DFT results

With ωB97M-V/SMD//B3LYP-D4, we obtain for the first transition state (TS1) for aqueous Si-O scission in the SiO2 model cluster Si(OSiH3)2F-OSiH3 by HF in the presence of H3O⁺ (3 further explicit waters, etchant at 1 mol/L, its parts already together, associative path; at this point: Si-F forms and H transfer) a Si-O Wiberg bond order (bond to the leaving group) of 0.75, an intrinsic atomic orbital charge on the central Si of 1.95 e, an intrinsic atomic orbital charge on the leaving O of -1.00 e and a Si-F Wiberg bond order (forming bond) of 0.22.

Calculations on Mo(CO)6 adsorbed on a full inhibitor layer of butanoic acid (bound by nPrCOOH + OH* → C4H7O2* + H2O; 3.4 per nm²) on amorphous SiO2 surface bearing 4.1 OH groups per nm² (1.45 nm² cell, gas at 10 Pa) with transition-state theory on r2SCAN+rVV10 (remark: not checked against measurements; one patch of a glass that a learned potential made; the slab has a lower form; with estimated vibrations) yield a log10 of the equilibrium fractional coverage by the intact molecule, ignoring reactions (250 °C) of -8.1.